DFT results

Within RPBE on rescaled r2SCAN geometries, a self-supporting film (orientation (100), thickness 1.1 nm) of Al₂Cu (I4/mcm) (11 atomic layers, both faces Al-terminated and cut 1.09 Å above the next Al layer, with 3.5 F atoms/nm² adsorbed in an ordered layer on the top face, 300 K, current along [001]) (remark: not checked against measurements; partly reconstructed from the ideal cut) is found to have a conductance per unit width in the ballistic limit of 12.6 G₀/nm, a ballistic Landauer conductance per cross-sectional area G/A of 0.870 ×10¹⁵ S/m², a per-area ballistic conductance ratio (G/A)/(G/A)_bulk of 0.771, a conductivity ratio σ/σ_bulk assuming equal, constant relaxation times of 0.615 and a G_bal/G_bal,clean along the same crystal direction of 0.870. Within DFT (r2SCAN), a self-supporting film (orientation (0001), thickness 1 nm) of Al₃Cu₂ (P3̄m1) (10 atomic layers, both faces Al-terminated and cut 0.95 Å above the next Cu layer, 300 K, current along [11-20]) (remark: not checked against measurements) is found to have a conductance per unit width in the ballistic limit of 9.99 G₀/nm, a ballistic Landauer conductance per cross-sectional area G/A of 0.776 ×10¹⁵ S/m², a per-area ballistic conductance ratio (G/A)/(G/A)_bulk of 1.42 and a conductivity ratio σ/σ_bulk assuming equal, constant relaxation times of 1.16. Within DFT (r2SCAN), a self-supporting film (orientation (111), thickness 1.39 nm) of AlTi (P4/mmm) (indices of the four-atom cell, 6 atomic layers, 300 K, current along [1-10]) (remark: not checked against measurements; a lower magnetic state may have been missed; magnetic here, unlike the bulk, perhaps spuriously) is found to have a ballistic conductance per unit width for a Fermi level shift of -0.2 eV of 9.82 G₀/nm, a ballistic conductance per unit width for a Fermi level shift of -0.1 eV of 9.08 G₀/nm, a ballistic conductance per unit width for a Fermi level shift of +0.1 eV of 9.08 G₀/nm and a ballistic conductance per unit width for a Fermi level shift of +0.2 eV of 8.52 G₀/nm. A free-standing 1.18 nm thick (001) film of W2N (I41/amd) (18 atomic layers, both faces W-terminated and cut 0.14 Å above the next N layer, 300 K, current along the more conductive in-plane <100> axis) was studied in PBEsol on rescaled r2SCAN geometries (remark: not checked against measurements), where its conductance per unit width in the ballistic limit equals 12.3 G₀/nm, its ballistic Landauer conductance per cross-sectional area G/A equals 0.813 ×10¹⁵ S/m², its per-area ballistic conductance ratio (G/A)/(G/A)_bulk equals 0.886 and its conductivity ratio σ/σ_bulk assuming equal, constant relaxation times equals 0.724. Within RPBE on rescaled r2SCAN geometries, a self-supporting film (orientation (011̄2), thickness 0.42 nm) of Al₃Pt₂ (P3̄m1) (6 atomic layers, 300 K, current along [2-1-10]) (remark: not checked against measurements) is found to have a ballistic conductance per unit width for a Fermi level shift of -0.2 eV of 4.81 G₀/nm, a ballistic conductance per unit width for a Fermi level shift of -0.1 eV of 4.86 G₀/nm, a ballistic conductance per unit width for a Fermi level shift of +0.1 eV of 3.68 G₀/nm and a ballistic conductance per unit width for a Fermi level shift of +0.2 eV of 3.19 G₀/nm. Within PBEsol on rescaled r2SCAN geometries, a self-supporting film (orientation (110), thickness 0.83 nm) of OsSi (Pm3̄m) (4 atomic layers, 300 K, current along [1-10]) (remark: not checked against measurements) is found to have a conductance per unit width in the ballistic limit of 6.79 G₀/nm, a ballistic Landauer conductance per cross-sectional area G/A of 0.633 ×10¹⁵ S/m², a per-area ballistic conductance ratio (G/A)/(G/A)_bulk of 1.35 and a conductivity ratio σ/σ_bulk assuming equal, constant relaxation times of 0.761. A self-supporting film (orientation (0001), thickness 0.71 nm) of WC (P6̄m2) (5 atomic layers, both faces W-terminated, with 6.8 O atoms/nm² adsorbed in an ordered layer on the top face, 300 K, current along [11-20]) was studied in PBEsol + non-self-consistent spin-orbit coupling on rescaled r2SCAN geometries (remark: not checked against measurements), where its conductance per unit width in the ballistic limit equals 4.46 G₀/nm, its ballistic Landauer conductance per cross-sectional area G/A equals 0.489 ×10¹⁵ S/m², its per-area ballistic conductance ratio (G/A)/(G/A)_bulk equals 1.64, its conductivity ratio σ/σ_bulk assuming equal, constant relaxation times equals 1.45 and its G_bal/G_bal,clean along the same crystal direction equals 0.730. A self-supporting film (orientation (100), thickness 1.1 nm) of TaN (Fm3̄m) (5 atomic layers, 300 K, current along [001]) was studied in RPBE on rescaled r2SCAN geometries (remark: not checked against measurements), where its conductance per unit width in the ballistic limit equals 14.4 G₀/nm, its ballistic Landauer conductance per cross-sectional area G/A equals 1.00 ×10¹⁵ S/m², its per-area ballistic conductance ratio (G/A)/(G/A)_bulk equals 0.690 and its conductivity ratio σ/σ_bulk assuming equal, constant relaxation times equals 0.479. A self-supporting film (orientation (101), thickness 0.78 nm) of Ta₂Si (I4/mcm) (12 atomic layers, both faces Ta-terminated and cut 0.34 Å above the next Si layer, 300 K, current along [010]) was studied in DFT (r2SCAN) (remark: not checked against measurements), where its ballistic conductance per unit width for a Fermi level shift of -0.2 eV equals 3.67 G₀/nm, its ballistic conductance per unit width for a Fermi level shift of -0.1 eV equals 4.14 G₀/nm, its ballistic conductance per unit width for a Fermi level shift of +0.1 eV equals 3.63 G₀/nm and its ballistic conductance per unit width for a Fermi level shift of +0.2 eV equals 3.85 G₀/nm. Within PBEsol on rescaled r2SCAN geometries, a self-supporting film (orientation (110), thickness 0.64 nm) of HfN (Fm3̄m) (4 atomic layers, 300 K, current along [001]) (remark: not checked against measurements; functionals differ widely on its moments; a lower magnetic state may have been missed) is found to have a ballistic conductance per unit width for a Fermi level shift of -0.2 eV of 4.55 G₀/nm, a ballistic conductance per unit width for a Fermi level shift of -0.1 eV of 3.83 G₀/nm, a ballistic conductance per unit width for a Fermi level shift of +0.1 eV of 5.21 G₀/nm and a ballistic conductance per unit width for a Fermi level shift of +0.2 eV of 6.40 G₀/nm. A self-supporting film (orientation (010), thickness 1.73 nm) of ZrSi₂ (Cmcm) (11 atomic layers, both faces Si-terminated and cut 2.14 Å above the next Zr layer, 300 K, current along [100]) was studied in DFT (r2SCAN) (remark: not checked against measurements), where its ballistic conductance per unit width for a Fermi level shift of -0.2 eV equals 12.7 G₀/nm, its ballistic conductance per unit width for a Fermi level shift of -0.1 eV equals 12.3 G₀/nm, its ballistic conductance per unit width for a Fermi level shift of +0.1 eV equals 11.5 G₀/nm and its ballistic conductance per unit width for a Fermi level shift of +0.2 eV equals 11.4 G₀/nm. Within RPBE on rescaled r2SCAN geometries, a self-supporting film (orientation (101), thickness 1.19 nm) of MoSi₂ (I4/mmm) (12 atomic layers, both faces Si-terminated and cut 0.99 Å above the next Mo layer, with 7.4 O atoms/nm² adsorbed in an ordered layer on the top face, 300 K, current along [1-1-1]) (remark: not checked against measurements) is found to have a ballistic conductance per unit width for a Fermi level shift of -0.2 eV of 7.12 G₀/nm, a ballistic conductance per unit width for a Fermi level shift of -0.1 eV of 6.29 G₀/nm, a ballistic conductance per unit width for a Fermi level shift of +0.1 eV of 4.21 G₀/nm and a ballistic conductance per unit width for a Fermi level shift of +0.2 eV of 3.68 G₀/nm. Within PBEsol on rescaled r2SCAN geometries, a free-standing 1.73 nm thick (111) film of AuAl2 (Fm-3m) (15 atomic layers, both faces Al-terminated and cut 0.87 Å above the next Au layer, 300 K, current along [10-1]) (remark: not checked against measurements) is found to have a ballistic conductance per unit width for a Fermi level shift of -0.2 eV of 13.7 G₀/nm, a ballistic conductance per unit width for a Fermi level shift of -0.1 eV of 14.2 G₀/nm, a ballistic conductance per unit width for a Fermi level shift of +0.1 eV of 13.7 G₀/nm and a ballistic conductance per unit width for a Fermi level shift of +0.2 eV of 12.7 G₀/nm. A self-supporting film (orientation (001), thickness 0.71 nm) of TiSi₂ (Cmcm) (4 atomic layers, 300 K, current along [1-10]) was studied in RPBE on rescaled r2SCAN geometries (remark: not checked against measurements), where its ballistic conductance per unit width for a Fermi level shift of -0.2 eV equals 5.04 G₀/nm, its ballistic conductance per unit width for a Fermi level shift of -0.1 eV equals 5.30 G₀/nm, its ballistic conductance per unit width for a Fermi level shift of +0.1 eV equals 4.01 G₀/nm and its ballistic conductance per unit width for a Fermi level shift of +0.2 eV equals 2.94 G₀/nm. A free-standing 0.59 nm thick (001) film of TaAs (I41md) (4 atomic layers, unlike faces with the top one Ta-terminated, with 8.4 O atoms/nm² adsorbed in an ordered layer on the top face, 300 K, current along the more conductive in-plane <100> axis) was studied in DFT (r2SCAN) (remark: not checked against measurements), where its conductance per unit width in the ballistic limit equals 3.99 G₀/nm, its ballistic Landauer conductance per cross-sectional area G/A equals 0.527 ×10¹⁵ S/m², its per-area ballistic conductance ratio (G/A)/(G/A)_bulk equals 12.9 and its conductivity ratio σ/σ_bulk assuming equal, constant relaxation times equals 13.5. A self-supporting film (orientation (0001), thickness 1.32 nm) of NbSi₂ (P6₂22) (6 atomic layers, 300 K, current along [10-10]) was studied in RPBE on rescaled r2SCAN geometries (remark: not checked against measurements), where its ballistic conductance per unit width for a Fermi level shift of -0.2 eV equals 7.85 G₀/nm, its ballistic conductance per unit width for a Fermi level shift of -0.1 eV equals 8.53 G₀/nm, its ballistic conductance per unit width for a Fermi level shift of +0.1 eV equals 7.37 G₀/nm and its ballistic conductance per unit width for a Fermi level shift of +0.2 eV equals 7.71 G₀/nm. A self-supporting film (orientation (0001), thickness 2.32 nm) of Ti (P6₃/mmc) (10 atomic layers, 300 K, current along [1-100]) was studied in PBEsol on rescaled r2SCAN geometries (remark: not checked against measurements; functionals differ widely on its moments), where its conductance per unit width in the ballistic limit equals 23.0 G₀/nm, its ballistic Landauer conductance per cross-sectional area G/A equals 0.778 ×10¹⁵ S/m², its per-area ballistic conductance ratio (G/A)/(G/A)_bulk equals 1.23, its conductivity ratio σ/σ_bulk assuming equal, constant relaxation times equals 1.00 and its relative contribution of the majority spin channel to the total ballistic conductance equals 50 %. A self-supporting film (orientation (010), thickness 0.37 nm) of Ni₂Si (Pnma) (2 atomic layers, 300 K, current along [001]) was studied in PBEsol on rescaled r2SCAN geometries (remark: not checked against measurements), where its conductance per unit width in the ballistic limit equals 5.14 G₀/nm, its ballistic Landauer conductance per cross-sectional area G/A equals 1.08 ×10¹⁵ S/m², its per-area ballistic conductance ratio (G/A)/(G/A)_bulk equals 1.76 and its conductivity ratio σ/σ_bulk assuming equal, constant relaxation times equals 1.46. A self-supporting film (orientation (111), thickness 1.13 nm) of Pt (Fm3̄m) (5 atomic layers, with 7.5 Cl atoms/nm² adsorbed in an ordered layer on the top face, 300 K, current along [1-21]) was studied in PBEsol + non-self-consistent spin-orbit coupling (remark: not checked against measurements; the adsorbed atoms are so close that they probably repel and overlap), where its conductance per unit width in the ballistic limit equals 19.6 G₀/nm, its ballistic Landauer conductance per cross-sectional area G/A equals 1.34 ×10¹⁵ S/m², its per-area ballistic conductance ratio (G/A)/(G/A)_bulk equals 0.756, its conductivity ratio σ/σ_bulk assuming equal, constant relaxation times equals 0.553 and its G_bal/G_bal,clean along the same crystal direction equals 0.888. A self-supporting film (orientation (001), thickness 1.11 nm) of NiSi (Pnma) (16 atomic layers, both faces Si-terminated and cut 0.59 Å above the next Ni layer, with 5.9 H atoms/nm² adsorbed in an ordered layer on the top face, 300 K, current along [010]) was studied in PBEsol on rescaled r2SCAN geometries (remark: not checked against measurements), where its conductance per unit width in the ballistic limit equals 7.91 G₀/nm, its ballistic Landauer conductance per cross-sectional area G/A equals 0.551 ×10¹⁵ S/m², its per-area ballistic conductance ratio (G/A)/(G/A)_bulk equals 0.955, its conductivity ratio σ/σ_bulk assuming equal, constant relaxation times equals 0.732 and its G_bal/G_bal,clean along the same crystal direction equals 1.00. A self-supporting film (orientation (001), thickness 1.99 nm) of HfAl₃ (I4/mmm) (D022 structure, 9 atomic layers, both faces Al-terminated, 300 K, current along [110]) was studied in PBEsol + non-self-consistent spin-orbit coupling on rescaled r2SCAN geometries (remark: not checked against measurements), where its ballistic conductance per unit width for a Fermi level shift of -0.2 eV equals 9.31 G₀/nm, its ballistic conductance per unit width for a Fermi level shift of -0.1 eV equals 9.20 G₀/nm, its ballistic conductance per unit width for a Fermi level shift of +0.1 eV equals 9.20 G₀/nm and its ballistic conductance per unit width for a Fermi level shift of +0.2 eV equals 9.24 G₀/nm. Within RPBE on rescaled r2SCAN geometries, a self-supporting film (orientation (100), thickness 1.22 nm) of AlPt (P2₁3) (10 atomic layers, both faces Al/Pt-terminated and cut 0.92 Å above the next Al/Pt layer, with 4.2 H atoms/nm² adsorbed in an ordered layer on the top face, 300 K, current along the more conductive in-plane <100> axis) (remark: not checked against measurements) is found to have a ballistic conductance per unit width for a Fermi level shift of -0.2 eV of 5.32 G₀/nm, a ballistic conductance per unit width for a Fermi level shift of -0.1 eV of 5.01 G₀/nm, a ballistic conductance per unit width for a Fermi level shift of +0.1 eV of 5.10 G₀/nm and a ballistic conductance per unit width for a Fermi level shift of +0.2 eV of 4.75 G₀/nm. A self-supporting film (orientation (111), thickness 0.71 nm) of Au (Fm3̄m) (3 atomic layers, with 6.8 F atoms/nm² adsorbed in an ordered layer on the top face, 300 K, current along [1-21]) was studied in RPBE on rescaled r2SCAN geometries (remark: not checked against measurements), where its ballistic conductance per unit width for a Fermi level shift of -0.2 eV equals 6.39 G₀/nm, its ballistic conductance per unit width for a Fermi level shift of -0.1 eV equals 6.51 G₀/nm, its ballistic conductance per unit width for a Fermi level shift of +0.1 eV equals 6.61 G₀/nm and its ballistic conductance per unit width for a Fermi level shift of +0.2 eV equals 6.64 G₀/nm. A free-standing 3.02 nm thick (0001) film of MoP (P-6m2) (19 atomic layers, both faces Mo-terminated, with 5.5 H atoms/nm² adsorbed in an ordered layer on the top face, 300 K, current along [11-20]) was studied in DFT (r2SCAN) (remark: not checked against measurements), where its conductance per unit width in the ballistic limit equals 19.8 G₀/nm, its ballistic Landauer conductance per cross-sectional area G/A equals 0.508 ×10¹⁵ S/m², its per-area ballistic conductance ratio (G/A)/(G/A)_bulk equals 0.847, its conductivity ratio σ/σ_bulk assuming equal, constant relaxation times equals 0.559 and its G_bal/G_bal,clean along the same crystal direction equals 0.888.